First-principles data

## polar orthorhombic (Pca21) HfO2 with In on 18.8% of the cation sites and compensating vacancies on 4.69% of the O sites, stress-free, one quasi-random Hf26In6O61 cell, uniform polarization reversal with oxygen crossing the cation planes, through Pbcm
r2SCAN results
remark: the same calculation in r2SCAN+rVV10 missed its lab check; real films switch at far lower fields
intrinsic coercive field from the path's steepest slope (forward): 26.2 MV/cm
intrinsic coercive field from the path's steepest slope (backward): 19.8 MV/cm

## wurtzite GaN containing 8.33 at.% yttrium relative to total cations, (0001) film at -2% biaxial strain, one quasi-random Ga44Y4N48 cell, uniform polarization reversal through the layered hexagonal structure
r2SCAN+rVV10 results
remark: this method missed its lab check; real films switch at far lower fields
intrinsic coercive field from the path's steepest slope (forward): 49.7 MV/cm
intrinsic coercive field from the path's steepest slope (backward): 49.4 MV/cm